Simulation summary

Crystal & System & Functional & Result \\
\hline
polar orthorhombic (Pca21) Hf0.25Zr0.75O2 with Ge on 6.25% of the cation sites & stress-free, one quasi-random Zr23Hf7Ge2O64 cell & r2SCAN+rVV10 & mean net Bader charge of Ge 2.52 e; mean net Bader charge of Zr 2.69 e; mean net Bader charge of Hf 2.73 e; mean net Bader charge of O -1.34 e \\
t-phase Hf$_{0.5}$Zr$_{0.5}$O$_{2}$ (space group P42/nmc) with 6.25 cation% Ge & clamped to the polar phase's (001) plane at -2% biaxial strain, in its own lowest orientation, one quasi-random Hf15Zr15Ge2O64 cell & r2SCAN+rVV10 & mean net Bader charge of Ge 2.50 e; mean net Bader charge of Hf 2.74 e; mean net Bader charge of Zr 2.70 e; mean net Bader charge of O -1.35 e \\
P42/nmc-phase Hf$_{0.5}$Zr$_{0.5}$O$_{2}$ with 3.12% Ge cation substitution and uncompensated vacancies on 3.12% of the O sites & stress-free, one quasi-random Zr16Hf15GeO62 cell & r2SCAN+rVV10 & mean net Bader charge of Ge 0.42 e; mean net Bader charge of Hf 2.73 e; mean net Bader charge of Zr 2.68 e; mean net Bader charge of O -1.36 e \\
t-phase Hf$_{0.5}$Zr$_{0.5}$O$_{2}$ (space group P42/nmc) with 6.25 cation% Ge & stress-free, one quasi-random Hf15Zr15Ge2O64 cell & r2SCAN+rVV10 & mean net Bader charge of Ge 2.49 e; mean net Bader charge of Hf 2.74 e; mean net Bader charge of Zr 2.70 e; mean net Bader charge of O -1.35 e \\
polar o-ZrO$_{2}$ with 6.25% of the cations replaced by Ge & (111) film at +1% biaxial strain, one quasi-random Zr30Ge2O64 cell & r2SCAN+rVV10 & mean net Bader charge of Ge 2.52 e; mean net Bader charge of Zr 2.69 e; mean net Bader charge of O -1.34 e \\
antipolar orthorhombic (Pbca) ZrO2 with Ge on 12.5% of the cation sites, with the dopants filling adjacent cation planes in turn, normal to the polar phase's b axis & stress-free, Zr28Ge4O64 cell & r2SCAN+rVV10 & mean net Bader charge of Ge 2.50 e; mean net Bader charge of Zr 2.69 e; mean net Bader charge of O -1.33 e \\
Ge-doped m-Hf$_{0.5}$Zr$_{0.5}$O$_{2}$ (space group P21/c), 6.25 cat.% Ge, with uncompensated O vacancies at 1.56% of O sites & stress-free, one quasi-random Hf15Zr15Ge2O63 cell & r2SCAN+rVV10 & mean net Bader charge of Ge 1.95 e; mean net Bader charge of Hf 2.72 e; mean net Bader charge of Zr 2.68 e; mean net Bader charge of O -1.35 e \\
P42/nmc-phase ZrO$_{2}$ with 3.12% Ge cation substitution and uncompensated vacancies on 3.12% of the O sites & stress-free, one quasi-random Zr31GeO62 cell & r2SCAN+rVV10 & mean net Bader charge of Ge 0.40 e; mean net Bader charge of Zr 2.68 e; mean net Bader charge of O -1.35 e \\
monoclinic P21/c ZrO$_{2}$ doped with 9.38% Ge on the cation sites & stress-free, one quasi-random Zr29Ge3O64 cell & r2SCAN+rVV10 & mean net Bader charge of Ge 2.52 e; mean net Bader charge of Zr 2.68 e; mean net Bader charge of O -1.33 e \\
Hf$_{0.5}$Zr$_{0.5}$O$_{2}$ + 9.38 at.% Ge (cation basis), orthorhombic Pbca, antipolar & stress-free, one quasi-random Zr15Hf14Ge3O64 cell & r2SCAN+rVV10 & mean net Bader charge of Ge 2.50 e; mean net Bader charge of Hf 2.73 e; mean net Bader charge of Zr 2.69 e; mean net Bader charge of O -1.34 e \\